Calculated properties

Task: estimate the DFT-r2SCAN result for Ir2AgSn4 (space group R-3m).
Answer: average volume per atom 21.5 A^3/atom

Task: estimate the DFT-r2SCAN result for MgZrBi (space group P4/nmm).
Answer: ε1 at 633 nm 19 and imaginary permittivity ε″ at 633 nm 18

Q: What does DFT-r2SCAN give for scandium rhodium silicide (ScRh2Si3) (space group I4/mmm)?
A: The G is 64.5 GPa, the Young's modulus is 171 GPa, the Poisson's ratio is 0.32, the density ρ is 5.83 g cm⁻³, the bulk modulus is 160 GPa and the universal anisotropy index A^U is 0.13.

Q: What does r2SCAN+rVV10 give for C9H5AsS2 (space group P21/c)?
A: The electron density-of-states effective mass is 5.1 mₑ, the conduction-band effective DOS at room temperature is 2.9e+20 cm^-3, the energy of the next conduction band above the lowest one is 0.00 eV, the mh is 3.4 mₑ, the valence band DOS mass is 4.6 mₑ and the 300 K effective density of valence-band states NV is 2.5e+20 cm^-3.

Q: What does DFT-HSE06 give for barium magnesium hydride (Ba2Mg3H10) (space group C2/m)?
A: The calculated smallest direct gap is 4.47 eV and the calculated Eg (with SOC) is 4.03 eV.

Task: estimate the r2SCAN+rVV10 result for C14H26Cl4Hg2N2O4P2S2 (space group P-1).
Answer: hole effective mass along a direction 3° from [101] 3.3 mₑ and hole effective mass mh* at 23° from [100] 28 mₑ

Task: estimate the DFT-r2SCAN result for CoPtCuGa (space group F-43m).
Answer: magnetic moment 0.00 μ_B/atom

Task: estimate the r2SCAN+rVV10 result for cesium zinc oxide (CsZnO) (space group Immm).
Answer: electron density-of-states effective mass 3.1 mₑ, conduction-band effective DOS at room temperature 1.4e+20 cm^-3, energy of the next conduction band above the lowest one 2.03 eV, mh 1.1 mₑ, valence band DOS mass 3.6 mₑ and 300 K effective density of valence-band states NV 1.7e+20 cm^-3